Simulation summary

tetragonal Ta₄Pt₅Pd (P4/mmm) (+3% [100] uniaxial strain) was studied in EAM (force field), where its strain-induced change in total energy equals 8.020 meV per atom and its uniaxial stress (tension positive) equals 4.712 GPa.
trigonal PbHg₃SSe₃ (P3m1) (-1.5% (0001) biaxial strain) was studied in vdW-DF3-opt2, where its strain-induced change in total energy equals 2.771 meV per atom and its half-trace of the in-plane stress tensor (compression negative) equals -0.936 GPa.
monoclinic RuInO₄ (P2₁/c) (+1.5% (001) biaxial strain) was studied in DFT (PBEsol) (remark: doubtful), where its strain-induced change in total energy equals 3.799 meV per atom and its half-trace of the in-plane stress tensor (compression negative) equals 3.835 GPa.
Within r2SCAN+D3(BJ), trigonal GaAs₅Se₆Te₃ (P3m1) (-3% (0001) biaxial strain) is found to have a strain-induced change in total energy of 17.18 meV per atom and a half-trace of the in-plane stress tensor (compression negative) of -3.914 GPa.
Within MACE-MPA-0+D3(BJ) (machine-learned potential), Ca2AuO2Cl (R-3m) (+2% biaxial strain in the (0001) plane) is found to have a strain-induced change in total energy of 5.954 meV per atom and a half-trace of the in-plane stress tensor (compression negative) of 2.492 GPa.
rhombohedral B₇As₃Sb₄ (R3) (-3.6% (0001) biaxial strain) was studied in PET-OMat-S (machine-learned potential), where its strain-induced change in total energy equals 39.90 meV per atom and its half-trace of the in-plane stress tensor (compression negative) equals -11.61 GPa.
rhombohedral In₄Al₂P₃Sb₂As (R3) (-1.5% (101̄0) biaxial strain) was studied in vdW-DF2, where its strain-induced change in total energy equals 3.618 meV per atom and its half-trace of the in-plane stress tensor (compression negative) equals -1.313 GPa.
orthorhombic CaCu₂O₃ (Pmmn) (+3% strain along [100], no Poisson relaxation) was studied in PET-OMAD-S (machine-learned potential), where its strain-induced change in total energy equals 6.841 meV per atom and its uniaxial stress (tension positive) equals 5.679 GPa.